- Cr2Te3 (R-3), on the lattice of Ti2Te3: r²SCAN D(E) averaged from about 0.2 eV below to about 0.2 eV above EF 0.241 states/eV per atom, spin polarization around the Fermi energy 72.98 %, maximum site-projected spin moment 3.490 Bohr magnetons; vs expt.: unstrained Cr2Te3 (P-31c): ordered moment = 2.1 μB (for Cr, neutron diffraction)
- ordered Cd0.8Hg0.2Se0.2Te0.8 (I4mm, tetragonal), on the lattice of Pb4HgSeTe4: HSE06 (remark: doubtful: a control may not isolate what it is meant to, or may not be quite as described) D(E) averaged from about 0.2 eV below to about 0.2 eV above EF 0.390 states/eV per atom